Calculated properties

[PET-MAD, on a structure that it relaxed and DFT didn't] Ge2 Nd1 Rh2 (001) surface [I4/mmm, #139]: adsorption energy of C by a learned potential, which relaxed the structure = 4.07 eV, adsorption energy of CH3 by a learned potential, which relaxed the structure = 0.46 eV, adsorption energy of C less that of CH3 by a learned potential, which relaxed the structure = 3.61 eV
[PET-MAD, on a structure that it relaxed and DFT didn't] Pt6Pb2P [I4/mmm], (001) surface: adsorption energy of C by a learned potential, which relaxed the structure = 3.53 eV, adsorption energy of CH3 by a learned potential, which relaxed the structure = 0.68 eV, adsorption energy of C less that of CH3 by a learned potential, which relaxed the structure = 2.85 eV
[PET-MAD, on a structure that it relaxed and DFT didn't] Cu1 Ni1 Ti1 (110) surface [I4mm, #107]: adsorption energy of C by a learned potential, which relaxed the structure = 1.95 eV, adsorption energy of O by a learned potential, which relaxed the structure = -1.33 eV, adsorption energy of C less that of O by a learned potential, which relaxed the structure = 3.28 eV
[learned potential, on a structure that it relaxed and DFT didn't] Rh2HfSn [I4/mmm], (112) surface: adsorption energy of C by a learned potential, which relaxed the structure = 3.18 eV, adsorption energy of O by a learned potential, which relaxed the structure = -0.59 eV, adsorption energy of C less that of O by a learned potential, which relaxed the structure = 3.76 eV
[PET-MAD, on a structure that it relaxed and DFT didn't] ordered Mg0.5Zn0.5Pt (110) surface [P4/mmm, #123]: adsorption energy of C by a learned potential, which relaxed the structure = 2.29 eV, adsorption energy of CH3 by a learned potential, which relaxed the structure = 0.45 eV, adsorption energy of C less that of CH3 by a learned potential, which relaxed the structure = 1.83 eV
[learned potential, on a structure that it relaxed and DFT didn't] Ir1 Mg3 Pd2 (010) surface [Cmmm, #65]: adsorption energy of C by a learned potential, which relaxed the structure = 3.65 eV, adsorption energy of CH3 by a learned potential, which relaxed the structure = 0.67 eV, adsorption energy of C less that of CH3 by a learned potential, which relaxed the structure = 2.98 eV
[learned potential, on a structure that it relaxed and DFT didn't] Ga1 Ir1 La1 (101) surface [Pnma, #62]: adsorption energy of C by a learned potential, which relaxed the structure = 2.12 eV, adsorption energy of O by a learned potential, which relaxed the structure = -1.83 eV, adsorption energy of C less that of O by a learned potential, which relaxed the structure = 3.95 eV
[learned potential, on a structure that it relaxed and DFT didn't] L12 Pd3Sn (111) surface: adsorption energy of C by a learned potential, which relaxed the structure = 3.55 eV, adsorption energy of CH3 by a learned potential, which relaxed the structure = 0.79 eV, adsorption energy of C less that of CH3 by a learned potential, which relaxed the structure = 2.77 eV
[PET-MAD, on a structure that it relaxed and DFT didn't] half-Heusler TiNiSb (111) surface: adsorption energy of C by a learned potential, which relaxed the structure = 2.28 eV, adsorption energy of CO by a learned potential, which relaxed the structure = -2.41 eV, adsorption energy of C less that of CO by a learned potential, which relaxed the structure = 4.69 eV
[learned potential, on a structure that it relaxed and DFT didn't] MoFeP [Pnma], (210) surface: adsorption energy of C by a learned potential, which relaxed the structure = 2.02 eV, adsorption energy of O by a learned potential, which relaxed the structure = -0.71 eV, adsorption energy of C less that of O by a learned potential, which relaxed the structure = 2.73 eV
[learned potential, on a structure that it relaxed and DFT didn't] Ga1 Mg1 Pt1 (100) surface [Pnma, #62]: adsorption energy of C by a learned potential, which relaxed the structure = 3.60 eV, adsorption energy of O by a learned potential, which relaxed the structure = -0.14 eV, adsorption energy of C less that of O by a learned potential, which relaxed the structure = 3.73 eV
[PET-MAD, on a structure that it relaxed and DFT didn't] Co1 Ge3 Tb1 (100) surface [I4mm, #107]: adsorption energy of C by a learned potential, which relaxed the structure = 2.02 eV, adsorption energy of CH3 by a learned potential, which relaxed the structure = 0.35 eV, adsorption energy of C less that of CH3 by a learned potential, which relaxed the structure = 1.66 eV
[learned potential, on a structure that it relaxed and DFT didn't] Al2 Pd1 Rh1 (110) surface [Fm-3m, #225]: adsorption energy of C by a learned potential, which relaxed the structure = 3.19 eV, adsorption energy of CH3 by a learned potential, which relaxed the structure = 0.89 eV, adsorption energy of C less that of CH3 by a learned potential, which relaxed the structure = 2.30 eV
[PET-MAD, on a structure that it relaxed and DFT didn't] Co2 Ge2 La1 (001) surface [I4/mmm, #139]: adsorption energy of C by a learned potential, which relaxed the structure = 3.74 eV, adsorption energy of CH3 by a learned potential, which relaxed the structure = 0.41 eV, adsorption energy of C less that of CH3 by a learned potential, which relaxed the structure = 3.33 eV
[learned potential, on a structure that it relaxed and DFT didn't] L12 ScPd3 [Pm-3m], (111) surface: adsorption energy of C by a learned potential, which relaxed the structure = 2.66 eV, adsorption energy of CH3 by a learned potential, which relaxed the structure = 0.41 eV, adsorption energy of C less that of CH3 by a learned potential, which relaxed the structure = 2.25 eV
[learned potential, on a structure that it relaxed and DFT didn't] epsilon1-copper germanide (001) surface [Pmmn, #59]: adsorption energy of C by a learned potential, which relaxed the structure = 3.53 eV, adsorption energy of CO by a learned potential, which relaxed the structure = -0.54 eV, adsorption energy of C less that of CO by a learned potential, which relaxed the structure = 4.07 eV
[learned potential, on a structure that it relaxed and DFT didn't] Al2 Ni2 Si1 (01-11) surface [P-3m1, #164]: adsorption energy of C by a learned potential, which relaxed the structure = 2.91 eV, adsorption energy of O by a learned potential, which relaxed the structure = -0.39 eV, adsorption energy of C less that of O by a learned potential, which relaxed the structure = 3.30 eV
[learned potential, on a structure that it relaxed and DFT didn't] IrPd2Zn3 [Cmmm], (010) surface: adsorption energy of C by a learned potential, which relaxed the structure = 3.72 eV, adsorption energy of CH3 by a learned potential, which relaxed the structure = 1.06 eV, adsorption energy of C less that of CH3 by a learned potential, which relaxed the structure = 2.66 eV